Simulation summary

rhombohedral F3Ni(0001) slab [R-3, No. 148], terminated by a half layer of Ni over 3 F, from the bulk band edges; HSE (remark: The electron affinity lies outside the usual range, so it may be wrong); valence band maximum below the vacuum level: 11.36 eV
zircon-type O4SiZr, diffusion of the N_O-v_O complex, q = -1; HSE (remark: At the highest saddle the closed shell isn't the lowest electronic state; this method missed its lab check); Em (3D): 4.21 eV
TiAl3-type Ga3Nb(001) slab, terminated by NbGa over 2 Ga and, on the other side, terminated by 2 Ga over NbGa; r²SCAN; average surface energy: 1.49 J/m²; average isotropic surface stress (positive = tensile): 3.2 N/m
bixbyite In2O3, Mg at the In position next to Ge at the In position (Mg_In–Ge_In); HSE; (0/+1) thermodynamic transition level above the valence band edge: 0.54 eV; (0/+1) thermodynamic transition level below the conduction band edge: 2.06 eV
orthorhombic Ba2Ge2Te5 [Pna21, No. 33], H in an interstitial position (H_i); HSE; (-1/+1) thermodynamic transition level above the valence band edge: 1.14 eV; (-1/+1) thermodynamic transition level below the conduction band edge: 0.20 eV
Y3Mg2Ir2PtZn [Amm2], (010) surface, ending in Y over Ir; r²SCAN; Δz of surface Y (positive away from the slab center): -0.11 Å
triclinic BaP8 [P-1, No. 2], Se at the P position (Se_P), crystallographic site 2i, (x, y, z) = (0.1, 0.38, 0.67); r2SCAN with HSE06 band edges; emission linewidth at 300 K for hole capture by the 0 charge state: 0.36 eV
ZnBeTe2 [Pmn21], interstitial Be, in the growth that favours it most; r2SCAN+rVV10 with HSE06 band edges; defect formation energy at the valence band maximum (q = +2): 0.86 eV; defect formation energy at the valence band maximum (q = +1): 2.16 eV; defect formation energy at the valence band maximum (q = 0): 3.57 eV; defect formation energy at the valence band maximum (q = -1): 5.65 eV; defect formation energy at the valence band maximum (q = -2): 8.21 eV